DFT results

Crystal; System; Method; Largest single-site spin moment (m_max) [μB]
GeAsSe; Ga at the Ge position (site 2 of 2) in a sheet, 1 in 8; DFT-PBEsol; 0.056